First-principles data

DFT (PBEsol) run on polar orthorhombic (Pca21) ZrO2 with Mg on 3.12% of the cation sites and compensating vacancies on 1.56% of the O sites, (111) film at +2% biaxial strain, one quasi-random Zr31MgO63 cell, single domain, axis 1 the long one and 3 along the polarization as counted from fluorite (remark: not checked against measurements) finished: elastic stiffness C44 = 66 GPa, elastic stiffness C55 = 53 GPa, elastic stiffness C66 = 89 GPa
DFT (r2SCAN) run on polar orthorhombic (Pca21) Hf0.5Zr0.5O2 with La on 6.25% of the cation sites and compensating vacancies on 1.56% of the O sites, ε_biax = +1%, (111) film, one Hf15Zr15La2O63 SQS, monodomain, axes: 1 long, 3 along P (P = 0 in fluorite) (remark: not checked against measurements) finished: elastic stiffness C44 = 81 GPa, elastic stiffness C55 = 66 GPa, elastic stiffness C66 = 101 GPa
DFT (PBEsol) run on polar orthorhombic (Pca21) ZrO2 with Mg on 9.38% of the cation sites and compensating vacancies on 4.69% of the O sites, σ = 0, Zr29Mg3O61 SQS (one configuration), monodomain, direction 1 = longest axis, direction 3 = +P defined from the fluorite structure (remark: not checked against measurements; a more distorted form of the stress-free polar phase is lower) finished: elastic stiffness C44 = 58 GPa, elastic stiffness C55 = 64 GPa, elastic stiffness C66 = 78 GPa
DFT (r2SCAN) run on Pca2₁ HfO2 with Al on 6.25% and Ta on 6.25% of the cation sites, σ = 0, Hf28Al2Ta2O64 SQS (one configuration), monodomain, direction 1 = longest axis, direction 3 = +P defined from the fluorite structure (remark: not checked against measurements) finished: elastic stiffness C44 = 91 GPa, elastic stiffness C55 = 74 GPa, elastic stiffness C66 = 119 GPa
hybrid DFT (HSE06) run on polar orthorhombic (Pca21) HfO2 with Zr on 25% of the cation sites, with the dopants filling adjacent cation planes in turn, normal to the polar phase's b axis, stress-free, Hf24Zr8O64 cell, single domain, axis 1 the long one and 3 along the polarization as counted from fluorite (remark: not checked against measurements) finished: elastic stiffness C44 = 97 GPa, elastic stiffness C55 = 91 GPa, elastic stiffness C66 = 133 GPa
DFT (r2SCAN) run on ZrO2 (polar orthorhombic, No. 29) doped with Nb on 12.5% of cation sites and N on 6.25% of anion sites, σ = 0, Zr28Nb4O60N4 SQS (one configuration), monodomain, direction 1 = longest axis, direction 3 = +P defined from the fluorite structure (remark: not checked against measurements) finished: elastic stiffness C44 = 84 GPa, elastic stiffness C55 = 81 GPa, elastic stiffness C66 = 117 GPa
DFT (r2SCAN) run on Pca2_1 HfO2:(Al,Ti) with 12.5% Al and 6.25% Ti on the cation sublattice and 3.12% charge-compensating V_O on the O sublattice, σ = 0, Hf26Al4Ti2O62 SQS (one configuration), monodomain, direction 1 = longest axis, direction 3 = +P defined from the fluorite structure (remark: not checked against measurements; the polar phase is strongly distorted) finished: elastic stiffness C44 = 70 GPa, elastic stiffness C55 = 27 GPa, elastic stiffness C66 = 79 GPa
DFT (r2SCAN) run on polar orthorhombic (Pca21) HfO2 with Ca on 6.25% of the cation sites and compensating vacancies on 3.12% of the O sites, (111) film at -2% biaxial strain, one quasi-random Hf30Ca2O62 cell, single domain, axis 1 the long one and 3 along the polarization as counted from fluorite (remark: not checked against measurements) finished: elastic stiffness C44 = 91 GPa, elastic stiffness C55 = 82 GPa, elastic stiffness C66 = 117 GPa
DFT-LDA run on polar orthorhombic (Pca21) Hf0.5Zr0.5O2 with Sc on 6.25% of the cation sites and compensating vacancies on 1.56% of the O sites, ε_biax = -3%, (111) film, one Hf15Zr15Sc2O63 SQS, monodomain, axes: 1 long, 3 along P (P = 0 in fluorite) (remark: not checked against measurements) finished: elastic stiffness C44 = 85 GPa, elastic stiffness C55 = 95 GPa, elastic stiffness C66 = 131 GPa
hybrid DFT (HSE06) run on polar orthorhombic (Pca21) HfO2 with Co on 9.38% of the cation sites and compensating vacancies on 4.69% of the O sites, σ = 0, Hf29Co3O61 SQS (one configuration), monodomain, direction 1 = longest axis, direction 3 = +P defined from the fluorite structure (remark: not checked against measurements) finished: elastic stiffness C44 = 70 GPa, elastic stiffness C55 = 65 GPa, elastic stiffness C66 = 94 GPa
hybrid DFT (HSE06) run on Pca2₁ HfO2 with Sc on 12.5% and Nb on 12.5% of the cation sites, σ = 0, Hf24Sc4Nb4O64 SQS (one configuration), monodomain, direction 1 = longest axis, direction 3 = +P defined from the fluorite structure (remark: not checked against measurements) finished: elastic stiffness C44 = 93 GPa, elastic stiffness C55 = 81 GPa, elastic stiffness C66 = 125 GPa
DFT (r2SCAN) run on polar orthorhombic (Pca21) ZrO2, (001) film with εxx = εyy = -3% in the film plane, monodomain, index 1 for the long axis, index 3 for the polarization direction relative to fluorite (remark: not checked against measurements) finished: elastic stiffness C44 = 92 GPa, elastic stiffness C55 = 104 GPa, elastic stiffness C66 = 153 GPa
DFT (PBEsol) run on polar orthorhombic (Pca21) HfO2 with Ca on 3.12% of the cation sites and compensating vacancies on 1.56% of the O sites, ε_biax = +3%, (111) film, one Hf31CaO63 SQS, monodomain, axes: 1 long, 3 along P (P = 0 in fluorite) (remark: not checked against measurements) finished: elastic stiffness C44 = 65 GPa, elastic stiffness C55 = 39 GPa, elastic stiffness C66 = 81 GPa
DFT-LDA run on N-substituted o-HfO2 (Pca2₁, polar) with N on 3.12% of anion sites and compensating vacancies on 1.56% of O sites, (111) thin film biaxially strained by +2%, Hf32O61N2 simulation cell, single-domain state, x_1 along the long axis, x_3 along P measured from fluorite (remark: not checked against measurements) finished: elastic stiffness C44 = 85 GPa, elastic stiffness C55 = 79 GPa, elastic stiffness C66 = 117 GPa
r²SCAN+rVV10 run on polar orthorhombic HfO2 (space group 29) with a cation-site Ce fraction of 6.25%, ε_biax = +2%, (111) film, one Hf30Ce2O64 SQS, monodomain, axes: 1 long, 3 along P (P = 0 in fluorite) (remark: not checked against measurements) finished: elastic stiffness C44 = 88 GPa, elastic stiffness C55 = 73 GPa, elastic stiffness C66 = 115 GPa
DFT (r2SCAN) run on polar orthorhombic (Pca21) ZrO2 with Ge on 6.25% of the cation sites, (001) film at -1% biaxial strain, one quasi-random Zr30Ge2O64 cell, single domain, axis 1 the long one and 3 along the polarization as counted from fluorite (remark: not checked against measurements) finished: elastic stiffness C44 = 81 GPa, elastic stiffness C55 = 66 GPa, elastic stiffness C66 = 109 GPa